Calculations on Zn₃Hg₂S₂Te₃ in R3m, No. 160 (+0.5% (10-10) biaxial strain) with DFT (r2SCAN) (remark: without LO-TO splitting) yield a highest Γ-point phonon frequency of 315 cm^-1. With DFT (PBEsol), we obtain for Ba2Sb2O2Te3 in C2/m (remark: doubtful) a mean clamped-ion dielectric constant of 14.70 and a mean long-wavelength refractive index of 3.835. With DFT (r2SCAN), we obtain for AlGa₃P₄ in R3m, No. 160 a volume per atom of 20.3 Å³/atom. Calculations on TiIr7 in Fm-3m (+2% biaxial strain in the (001) plane) with DFT (PBEsol) yield a lowest ω_opt(Γ) (< 0 if imaginary) of 93.76 cm^-1.